Computed values

Formula	Symmetry	Case	Method	Calculated E_gap [eV]
Ti2In	P63/mmc	-	mTASK	0.0
RuGaO₄	-	(001) slab, ~8 Å thick ({101} of the parent tetragonal lattice), outermost O replaced by Se	HSE06 hybrid DFT	0.0
NiSn	P6/mmm	(10-11) surface, 11.4 Å film	HSE06 hybrid DFT	0.0
ThPtIn	P6̄2m, No. 189	-	HSE06 hybrid DFT	0.0
MgAg2SiSSe3	Cm	(010) surface, 4.1 Å film	GGA-PBEsol	2.1
Ba₃AlO	Pm3̄m, No. 221	-	HSE06 hybrid DFT	0.0
PbSnSe₂	R3m, No. 160	-	HSE06 hybrid DFT	0.7
In₂Te	Cmcm, No. 63	(100)-oriented surface, thickness t = 8.7 Å	HSE12s	0.0